Task: estimate the PBEsol+D3 result for AgIn3Ga2S4Se4 [#81] (remark: doubtful: it includes the strain energy of another functional's geometry).
Answer: AgIn5S4Se4–AgGa5S4Se4 mixing energy (P-42m endmembers as reference) -1.689 meV per atom

Task: estimate the OFR2 result for AgIn2Ga3S4Se4 [#3].
Answer: AgIn5S4Se4–AgGa5S4Se4 mixing energy (P-42m endmembers as reference) 8.129 meV per atom